Simulation summary

Q: What does LAK on r2SCAN geometries give for a Zn atom (bonded to 5 O; 3.91 Å from the defect) at interstitial H (charge +1; as a hydroxyl; nearest metals Ga at 2.5 Å, Zn at 2.5 Å, Zn at 2.9 Å, In at 3.1 Å and In at 3.4 Å) in low-density amorphous structure of InGaZnO4 at 5.24 grams per cubic centimetre (remark: such values missed their lab check; a learned potential made the glass)?
A: The quadrupole coupling C_Q of ⁶⁷Zn is 22.9 MHz.

Q: What does LAK on r2SCAN geometries give for a Zn atom (bonded to 4 O; 3.16 Å from the defect) at an O vacancy (charge +2; the missing O was bonded to 2 In and 2 Zn; nearest metals Zn at 1.7 Å, In at 2.6 Å, Ga at 3.0 Å, Zn at 3.1 Å and Zn at 3.2 Å) in a-In–Ga–Zn–O with cation ratio In:Ga:Zn = 1:1:2 (remark: such values missed their lab check; a learned potential made the glass; includes a lasting rearrangement of the glass)?
A: The quadrupole coupling C_Q of ⁶⁷Zn is -15.3 MHz.

Q: What does r²SCAN give for a Zn atom (bonded to 5 O; 3.12 Å from the defect) at an O vacancy holding two H (charge 0; as two H on metals; the missing O was bonded to 1 In and 3 Zn; nearest metals Zn at 1.9 Å, Zn at 2.1 Å, Zn at 2.2 Å, In at 2.3 Å and Zn at 3.0 Å) in amorphous In-Zn oxide (In:Zn = 1:3) (remark: such values missed their lab check; a learned potential made the glass)?
A: The quadrupole coupling C_Q of ⁶⁷Zn is 35.4 MHz and the field-gradient asymmetry η is 0.72.